First-principles data

According to r2SCAN, orthorhombic CdHf₂N₃ in Pnma has a bulk modulus B_0 of 222 GPa.